a vacuum-separated Hf$_{0.5}$Zr$_{0.5}$O$_2$ (001) slab containing 6 cation layers and constructed from the monoclinic structure (space group P21/c) (Hf/Zr alternating plane by plane, after adsorption of 1 HCl per side per 27 Å² cell) was studied in HSE06 on r2SCAN+rVV10 geometries (remark: not checked against measurements; sensitive to the arrangement of H), where its magnitude of the difference between its faces' vacuum levels equals 0.70 eV and its change in ionisation energy from the bare film (from the bulk band edge, mean of both faces) equals 0.14 eV.
a free-standing (010) film of 6 cation layers cut from polar orthorhombic (Pca21) ZrO2 (polar axis c, with 1 NH3 taken up on each face per 27 Å² cell) was studied in r2SCAN on r2SCAN+rVV10 geometries (remark: not checked against measurements; sensitive to the arrangement of H), where its magnitude of the difference between its faces' vacuum levels equals 0.00 eV.
a freestanding (010)-oriented HfO$_2$ thin film 6 cation layers thick, cut from the ferroelectric orthorhombic Pca2_1 phase (polar axis ∥ c, double-sided NH$_3$ adsorption at 2 per 26 Å² per face) was studied in r2SCAN+rVV10 (remark: not checked against measurements; sensitive to the arrangement of H), where its magnitude of the difference between its faces' vacuum levels equals 0.01 eV and its change in ionisation energy from the bare film (from the bulk band edge, mean of both faces) equals -2.56 eV.
a free-standing (100) film of 6 cation layers cut from rutile (P42/mnm) TiO2 (2×2 cell, with 5 H2O taken up on each face per 54 Å² cell) was studied in r2SCAN+rVV10 (remark: not checked against measurements; some molecules are loosely bound and turn easily; sensitive to the arrangement of H), where its magnitude of the difference between its faces' vacuum levels equals 0.01 eV and its change in ionisation energy from the bare film (from the bulk band edge, mean of both faces) equals -1.37 eV.
Within r2SCAN+rVV10, a cubic MgO (100) slab model (rock salt, Fm-3m, 8 cation layers, no substrate) (2×2 supercell, 2 NH$_3$ adsorbed on each surface per 35 Å² cell) (remark: not checked against measurements; sensitive to the arrangement of H) is found to have a magnitude of the difference between its faces' vacuum levels of 0.00 eV and a change in ionisation energy from the bare film (from the bulk band edge, mean of both faces) of -1.91 eV.
Within PBEsol on r2SCAN+rVV10 geometries, an unsupported ultrathin film of alpha-phase Ga$_2$O$_3$ (corundum, R$\bar{3}$c) consisting of 8 cation layers parallel to (01$\bar{1}$2) (hkl in the 5.0 × 5.0 × 13.4 Å cell setting, 3 H$_2$O/27 Å² adsorbed on each face) (remark: not checked against measurements; some molecules are loosely bound and turn easily; sensitive to the arrangement of H) is found to have a magnitude of the difference between its faces' vacuum levels of 0.01 eV.
Within LDA on r2SCAN+rVV10 geometries, a free-standing (110) film of 10 cation layers cut from zinc blende (F-43m) AlN (2×2 slab supercell, top and bottom each binding 3 HF per 54 Å² cell, (hkl) in the 4.4 × 4.4 × 4.4 Å setting) (remark: not checked against measurements; sensitive to the arrangement of H) is found to have a magnitude of the difference between its faces' vacuum levels of 0.00 eV.
an isolated Al$_2$O$_3$(100) slab of 6 cation layers built from the θ phase (C2/m) (2×1 slab supercell, top and bottom each binding 2 HF per 33 Å² cell, (hkl) in the 11.8 × 2.9 × 5.6 Å setting) was studied in r2SCAN on r2SCAN+rVV10 geometries (remark: not checked against measurements; sensitive to the arrangement of H), where its magnitude of the difference between its faces' vacuum levels equals 0.00 eV.
an unsupported 6-cation-layer slab model of the rutile (P42/mnm) SnO$_2$ (100) surface (2×1 supercell, 2 × (NH substituted for O) per 30 Å² cell on each surface) was studied in PBEsol on r2SCAN+rVV10 geometries (remark: not checked against measurements; sensitive to the arrangement of H), where its magnitude of the difference between its faces' vacuum levels equals 1.00 eV.
a free-standing (0001) film of 4 cation layers cut from hexagonal (P-3m1) La2O3 (2×2 slab supercell, top and bottom each binding 3 H$_2$O per 53 Å² cell, (hkl) in the 3.9 × 3.9 × 6.1 Å setting) was studied in r2SCAN+rVV10 (remark: not checked against measurements; the film left that phase as it relaxed, and what it became depends on the search; the phase may yet survive in DFT; sensitive to the arrangement of H), where its magnitude of the difference between its faces' vacuum levels equals 0.00 eV.